{"compound": "hexagonal Ru3GaGe2", "space_group": "No. 191", "system": "P6/mmm ordering, 30% unlike pairs", "method": "HSE06", "calculated E_gap [eV]": 0.00}
{"compound": "orthorhombic CaVO3", "method": "r²SCAN", "mean atomic volume [Å³ per atom]": 10.6}
{"compound": "orthorhombic Sn2MgO3", "space_group": "No. 31", "system": "+2% biaxial strain in (001), no Poisson relaxation", "method": "BLYP", "conduction-band effective mass [mₑ]": 0.48}
{"compound": "trigonal HfSn2PtS8", "space_group": "No. 156", "system": "(0001) biaxial strain, ε = +1.2%", "method": "evGW0@PBEsol", "calculated minimum direct band gap [eV]": 2.183, "median photon energy of the optical transitions [eV]": 5.355}
{"compound": "Ge5Si8C", "space_group": "R3m", "system": "-3% biaxial strain in the (0001) plane, other dimensions held", "method": "MACE-MPA-0 (machine-learned potential)", "E_strain [meV/atom]": 24.57, "mean in-plane stress σ∥ (positive = tensile) [GPa]": -6.983}
{"compound": "rhombohedral SrTl2Se2O8", "space_group": "No. 166", "method": "SevenNet-0 (machine-learned potential)", "K0 [GPa]": 14}
{"compound": "monoclinic C24H16S2", "space_group": "No. 4", "system": "at p = 1 GPa", "method": "HSE06+D3(BJ)", "remark": "doubtful: the cell isn't fully relaxed; without LO-TO splitting", "highest phonon wavenumber at q = 0 (without LO–TO splitting) [cm-1]": 3230}
{"compound": "orthorhombic In2Sb2B3N7", "space_group": "No. 44", "method": "r²SCAN", "mean atomic volume [Å³ per atom]": 11.4}
{"compound": "MgIn2SiN4", "space_group": "I-42m", "system": "+0.8% biaxial strain in the (001) plane", "method": "MACE-MPA-0+D3(BJ) (machine-learned potential)", "E_strain [meV/atom]": 0.817, "mean in-plane stress σ∥ (positive = tensile) [GPa]": 1.253}
{"compound": "MgCu2SiSe4", "space_group": "I-42m", "method": "r²SCAN", "conduction-band effective mass [mₑ]": 0.16}
{"compound": "NpOSe", "space_group": "P4/nmm", "method": "TASK", "largest local spin magnetic moment μ_spin [μ_B]": 3.366}
{"compound": "orthorhombic Ni2Ge3Si", "space_group": "No. 39", "method": "v2-sregTM", "average DOS within approximately ±0.4 eV of the Fermi level [states/eV per atom]": 0.358}
{"compound": "tetragonal VPd6In", "space_group": "No. 123", "system": "at p = 2.5 GPa", "method": "PBEsol", "mean atomic volume [Å³ per atom]": 14.6}
{"compound": "trigonal Ge2CdS2Te", "space_group": "No. 164", "method": "MACE-MPA-0 (machine-learned potential)", "formation energy from the elements [eV atom⁻¹]": -0.24}
{"compound": "monoclinic PdGeS2Se", "space_group": "No. 12", "method": "r2SCAN+rVV10", "calculated minimum direct band gap [eV]": 1.517}
{"compound": "tetragonal CaLaSe2", "space_group": "No. 123", "method": "LDA", "K0 [GPa]": 70}
{"compound": "trigonal PbGe14Si", "space_group": "No. 156", "system": "at p = 3 GPa", "method": "LDA", "average DOS within approximately ±0.4 eV of the Fermi level [states/eV per atom]": 0.104}
{"compound": "monoclinic ZnPbHg6S8", "space_group": "No. 6", "method": "r²SCAN", "calculated E_gap [eV]": 0.48}
{"compound": "Y6Sb5S", "space_group": "C2/m", "method": "PBEsol", "mean atomic volume [Å³ per atom]": 27.1}
{"compound": "rhombohedral RbKCl2F12", "space_group": "No. 148", "method": "HSE06", "mean atomic volume [Å³ per atom]": 15.7}
{"compound": "hexagonal TaPb2", "space_group": "No. 180", "method": "HSE06", "calculated E_gap [eV]": 0.00}
{"compound": "rhombohedral Al6GaP4As3", "space_group": "No. 160", "method": "PBEsol", "calculated E_gap [eV]": 0.97}
{"compound": "FePb4", "space_group": "P4/mcc", "method": "MS1", "net magnetization [μB per atom]": 0.51}
{"compound": "orthorhombic Ga2AlN3", "space_group": "No. 20", "method": "PBEsol", "mean atomic volume [Å³ per atom]": 11.1}